Calculated properties

orthorhombic Mn$_2$TaB$_4$ (space group Immm, No. 71) by r2SCAN meta-GGA => mean onsite force constant of the tantalum atoms 396 N/m, mean onsite force constant of the manganese atoms 228 N/m, mean onsite force constant of the boron atoms 250 N/m
tetragonal BiCa$_4$AsO (space group I4mm, No. 107) by r2SCAN meta-GGA => mean onsite force constant of the calcium atoms 85 N/m, mean onsite force constant of the bismuth atoms 78 N/m, mean onsite force constant of the arsenic atoms 75 N/m, mean onsite force constant of the oxygen atoms 119 N/m
tetragonal Mg$_5$TeSe$_4$ (space group I-4m2, No. 119) by r2SCAN+rVV10 => mean onsite force constant of the magnesium atoms 95 N/m, mean onsite force constant of the tellurium atoms 107 N/m, mean onsite force constant of the selenium atoms 109 N/m
rhombohedral TbNaSe$_2$ (space group R-3m, No. 166) by r2SCAN+rVV10 => mean onsite force constant of the sodium atoms 31 N/m, mean onsite force constant of the terbium atoms 125 N/m, mean onsite force constant of the selenium atoms 93 N/m
cubic MnBa$_4$Sb$_3$O$_{12}$ (space group Im-3m, No. 229) by r2SCAN+U => mean onsite force constant of the barium atoms 99 N/m, mean onsite force constant of the manganese atoms 127 N/m, mean onsite force constant of the antimony atoms 432 N/m, mean onsite force constant of the oxygen atoms 120 N/m
cubic Ga$_{12}$PtY$_4$ (space group Im-3m, No. 229) by r2SCAN meta-GGA => mean onsite force constant of the yttrium atoms 125 N/m, mean onsite force constant of the platinum atoms 128 N/m, mean onsite force constant of the gallium atoms 91 N/m
pyrochlore Pt$_2$Y$_2$O$_7$ by r2SCAN meta-GGA => mean onsite force constant of the yttrium atoms 212 N/m, mean onsite force constant of the platinum atoms 656 N/m, mean onsite force constant of the oxygen atoms 242 N/m
chalcopyrite MgGeP$_2$ by r2SCAN meta-GGA => mean onsite force constant of the magnesium atoms 103 N/m, mean onsite force constant of the germanium atoms 210 N/m, mean onsite force constant of the phosphorus atoms 173 N/m
Ti2SrBaN4 (space group P4mm, No. 99) by r2SCAN meta-GGA => mean onsite force constant of the barium atoms 110 N/m, mean onsite force constant of the strontium atoms 80 N/m, mean onsite force constant of the titanium atoms 386 N/m, mean onsite force constant of the nitrogen atoms 197 N/m
monoclinic Ni$_2$MgTeO$_6$ (space group P2$_1$/c, No. 14) by r2SCAN+U => mean onsite force constant of the magnesium atoms 156 N/m, mean onsite force constant of the nickel atoms 176 N/m, mean onsite force constant of the tellurium atoms 745 N/m, mean onsite force constant of the oxygen atoms 237 N/m
Sr2BiNiO6 (space group I4/m) by r2SCAN+U => mean onsite force constant of the strontium atoms 101 N/m, mean onsite force constant of the bismuth atoms 444 N/m, mean onsite force constant of the nickel atoms 299 N/m, mean onsite force constant of the oxygen atoms 145 N/m
LiTa3O8 (space group P21/c) by r2SCAN meta-GGA => mean onsite force constant of the lithium atoms 33 N/m, mean onsite force constant of the tantalum atoms 531 N/m, mean onsite force constant of the oxygen atoms 245 N/m
ZrSe3 (space group P21/m) by r2SCAN+rVV10 => mean onsite force constant of the zirconium atoms 198 N/m, mean onsite force constant of the selenium atoms 125 N/m
Cu6CrO8 (space group Pm-3) by r2SCAN+U => mean onsite force constant of the copper atoms 245 N/m, mean onsite force constant of the chromium atoms 211 N/m, mean onsite force constant of the oxygen atoms 213 N/m
hexagonal SrSb (space group P-62m, No. 189) by r2SCAN+rVV10 => mean onsite force constant of the strontium atoms 63 N/m, mean onsite force constant of the antimony atoms 76 N/m
Al(SO4)F (space group C2/c, No. 15) by r2SCAN meta-GGA => mean onsite force constant of the aluminum atoms 333 N/m, mean onsite force constant of the sulfur atoms 1323 N/m, mean onsite force constant of the oxygen atoms 416 N/m, mean onsite force constant of the fluorine atoms 186 N/m
orthorhombic MnSrBaS$_3$ (space group Pnma, No. 62) by r2SCAN+rVV10 => mean onsite force constant of the barium atoms 78 N/m, mean onsite force constant of the strontium atoms 73 N/m, mean onsite force constant of the manganese atoms 125 N/m, mean onsite force constant of the sulfur atoms 95 N/m
rhombohedral Sr$_7$SnB$_6$O$_{18}$ (space group R-3, No. 148) by r2SCAN meta-GGA => mean onsite force constant of the strontium atoms 115 N/m, mean onsite force constant of the tin atoms 451 N/m, mean onsite force constant of the boron atoms 618 N/m, mean onsite force constant of the oxygen atoms 303 N/m
tetragonal Cr$_{12}$Ga$_2$Zn$_3$S$_{24}$ (space group I-4m2, No. 119) by r2SCAN meta-GGA => mean onsite force constant of the zinc atoms 106 N/m, mean onsite force constant of the gallium atoms 164 N/m, mean onsite force constant of the chromium atoms 198 N/m, mean onsite force constant of the sulfur atoms 158 N/m
LiRhS2 (space group P-3m1) by r2SCAN meta-GGA => mean onsite force constant of the lithium atoms 26 N/m, mean onsite force constant of the rhodium atoms 267 N/m, mean onsite force constant of the sulfur atoms 154 N/m
Sr2Cu2S3 (space group C2/m) by r2SCAN meta-GGA => mean onsite force constant of the strontium atoms 86 N/m, mean onsite force constant of the copper atoms 63 N/m, mean onsite force constant of the sulfur atoms 108 N/m
orthorhombic CsPrS$_2$O$_8$ (space group Pnna, No. 52) by r2SCAN meta-GGA => mean onsite force constant of the cesium atoms 32 N/m, mean onsite force constant of the praseodymium atoms 200 N/m, mean onsite force constant of the sulfur atoms 1228 N/m, mean onsite force constant of the oxygen atoms 356 N/m
orthorhombic TlP$_5$ (space group Pmc2$_1$, No. 26) by r2SCAN meta-GGA => mean onsite force constant of the thallium atoms 24 N/m, mean onsite force constant of the phosphorus atoms 184 N/m
cubic Ba$_4$NaB$_3$N$_6$ (space group Im-3m, No. 229) by r2SCAN meta-GGA => mean onsite force constant of the sodium atoms 44 N/m, mean onsite force constant of the barium atoms 80 N/m, mean onsite force constant of the boron atoms 549 N/m, mean onsite force constant of the nitrogen atoms 311 N/m